r2SCAN+rVV10 gives a surface Si atom (bonded to 3 Si, and to Si of the adsorbate; 0.3 Å below the adsorbate-free surface's top heavy atom) beside reacted SiF4 (split into F3Si (on Si) and F (on Si)) on Si(100)-p(2×2) (clean, buckled dimers) (0.85 nm⁻² coverage) (remark: other products may be lower) a shortest bond length Si-Si of 2.35 Å, a longest bond length Si-Si of 2.42 Å and a bond length Si-Si (to the adsorbate) of 2.31 Å.